According to PBE, Al2In (P-3m1) has a density of states within about 0.2 eV of the Fermi level of 0.438 states/eV per atom.
According to rSCAN, the (0001) surface of hcp Cu (P63/mmc) (6.4 Å film) has a density of states within about 0.2 eV of the Fermi level of 0.339 states/eV per atom.
At the PBE level, the (11-20) surface of Ca2N (R-3m) (3.6 Å film) (remark: doubtful) shows a density of states within about 0.2 eV of the Fermi level of 0.351 states/eV per atom.
According to PBE, Cu2Pt (I4/mmm) has a density of states within about 0.2 eV of the Fermi level of 0.363 states/eV per atom and a mean Fermi velocity of 8.013 10⁵ m/s.
According to PBE, ZnZr2 (I4/mmm) has a density of states within about 0.2 eV of the Fermi level of 1.091 states/eV per atom and a mean Fermi velocity of 3.155 10⁵ m/s.
At the optB86b-vdW level, a (0001)-oriented surface of La3Y (P63/mmc) (9.0 Å thick film) shows a density of states within about 0.2 eV of the Fermi level of 2.529 states/eV per atom.
At the PBE level, a (111)-oriented surface of L12 Al3Hf (7.0 Å thick film) shows a density of states within about 0.2 eV of the Fermi level of 0.465 states/eV per atom.
At the LDA level, a 2D sheet of CuO2Sn (P4mm) (2 monolayers) (remark: doubtful) shows a density of states within about 0.2 eV of the Fermi level of 0.312 states/eV per atom.